Computed values

## the reaction Al(acac)I* → AlI* + acac* on Al-terminated NiAl(100), acac: acetylacetonate
optB88-vdW//rev-vdW-DF2 results
remark: the same calculation in rev-vdW-DF2 missed its lab check
activation barrier from the adsorbed reactant: 0.98 eV

## dissociation of adsorbed N₂H₄ into 2 adsorbed NH₂ on Rh(211) with 2.8 preadsorbed CH₂CHCH₂ per nm², 1.07 nm² cell
r2SCAN+rVV10//rev-vdW-DF2 results
remark: the same calculation in rev-vdW-DF2 missed its lab check on clean surfaces' barriers; the slab's lower magnetic state isn't used
activation barrier from the adsorbed reactant: 0.60 eV
reverse activation barrier from the separately adsorbed products: 2.35 eV
energy of the transition state less that on the clean surface, both relative to the gas: 0.60 eV

## dissociation of CH₂CH* into CH₂C* and H* on the Si-terminated HfSi(210) surface (lattice parameters b < c < a)
r2SCAN+rVV10//rev-vdW-DF2 results
remark: the same calculation in rev-vdW-DF2 missed its lab check
activation barrier from the adsorbed reactant: 0.93 eV

## cyclo[CCHCHCHCH]* → cyclo[CCCHCHCH]* + H* on Ir(100)
rev-vdW-DF2 results
remark: this method missed its lab check
activation barrier from the adsorbed reactant: 0.54 eV

## reaction Ru(Me-amd)2(CO)2* → Ru(Me-amd)(CO)2* + Me-amd* on Ru(10-15) precovered with 1.8 Me-amd per nm², 1.69 nm² cell, Me-amd: N,N'-dimethylacetamidinate
optB88-vdW//rev-vdW-DF2 results
remark: the same calculation in rev-vdW-DF2 missed its lab check on clean surfaces' barriers; the barrier may be far too high, as the path may not begin at the reactant's lowest pose
activation barrier from the adsorbed reactant: 0.38 eV
energy of the transition state relative to the gas-phase reactant: -3.71 eV

## reaction Cu(dmap)2* → Cu(CH₃N(CH₃)CH₂CH(CH₂)O)(dmap)* + H* on Al-terminated θ-CuAl₂(001) precovered with 2.7 CH₃CH(CH₂)CH₃ per nm², 1.83 nm² cell, dmap: 1-dimethylamino-2-propoxide
rev-vdW-DF2 results
remark: this method missed its lab check on clean surfaces' barriers; the surface itself rearranges; the layer rearranges into a higher form than its reference, and a lower one may exist; the search may have missed a lower arrangement of the layer
activation barrier from the adsorbed reactant: 1.77 eV

## MoO₂Br₂* dissociation into MoOBr₂* and O* on Si-terminated Mo₃Si(110) with 7.4 preadsorbed Cl atoms per nm², 1.35 nm² cell
RPBE//rev-vdW-DF2 results
remark: the layer rearranges into a higher form than its reference, and a lower one may exist; the saddle has no imaginary mode on a rigid slab
activation barrier from the adsorbed reactant: 2.02 eV

## reaction Ru(Me-amd)2(CO)* → Ru(Me-amd)(CO)* + Me-amd* on Al/Ru-terminated RuAl(110), Me-amd: N,N'-dimethylacetamidinate
optB88-vdW//rev-vdW-DF2 results
remark: the same calculation in rev-vdW-DF2 missed its lab check
activation barrier from the adsorbed reactant: 0.55 eV